Calculated properties

| compound | symmetry | system | theory | remark | surface energy [J/m²] |
|---|---|---|---|---|---|
| Zr₃MoRu₂Si₃ (010) | No. 38 | 17.7 Å slab | LDA | doubtful: it includes the strain energy of another functional's geometry | 2.85 |
| Ti₄CN₃ (010) | No. 13 | 12.0 Å slab | HSEsol | doubtful: it includes the strain energy of another functional's geometry | 3.15 |
| Ca2CrN3 | P-1 | (100) surface, 14.1 Å film | r2SCAN | - | 1.17 |
| SrCaZn₂Si₂ (11-20) | No. 164 | 4.2 Å slab | BEEF-vdW | doubtful: it includes the strain energy of another functional's geometry | 0.96 |
| Pt5NiGe3 | Amm2 | (010) surface, 5.8 Å film | PET-OMat-S (machine-learned potential) | - | 1.10 |
| trigonal Na₃InCl₆ (0001) | No. 163 | 18.5 Å slab | SevenNet-l3i5 (machine-learned potential) | - | 0.07 |
| PrAlH₆ (11-20) | No. 166 | 15.7 Å slab | PBEsol | - | 0.58 |
| ZnSnBi₂ (110) | No. 122 | 4.6 Å slab | SG4 | doubtful: it includes the strain energy of another functional's geometry | 0.35 |
| ZrCu2Ga | P63/mmc | (10-10) surface, 3.6 Å film | SG4 | doubtful: it includes the strain energy of another functional's geometry | 2.29 |
| W₄Rh₅Zn (110) | No. 123 | 3.9 Å slab | HSE06 | doubtful: it includes the strain energy of another functional's geometry | 2.89 |
| AlBAs₂ (11-20) | No. 160 | 7.3 Å slab | r2SCAN+D3(BJ) | - | 0.82 |
| CaPdNiAl₅ (010) | No. 44 | 10.9 Å slab | SevenNet-0 (machine-learned potential) | - | 1.05 |
| TiPt₂Zn₂ (001) | No. 12 | 13.3 Å slab | PET-OMat-S (machine-learned potential) | - | 1.29 |
| SrRhBi (010) | No. 11 | 4.5 Å slab | PET-OMat-S (machine-learned potential) | - | 0.67 |
| CaScB₄ (11-20) | No. 191 | 7.9 Å slab | PBEsol | - | 2.33 |
| SrLaIr₂Ge₄ (010) | No. 38 | 8.8 Å slab | PET-OMAD-S (machine-learned potential) | - | 1.00 |